{"formula": "AlGa2As3", "sg": "P3m1, No. 156", "xc": "PET-MAD-S 1.6 (machine-learned potential)", "volume [Å^3/atom]": 23}